Simulation summary

Formula, Symmetry, Case, Functional, Substitution energy [eV]
B20 RuSi, -, "Lu_Ru defect, 1 out of 16", HSE06, 2.14
monoclinic CsBe2I5, C2, "Br_I defect (site 1 of 3), 1 out of 20", PET-OMat-S (machine-learned potential), -0.64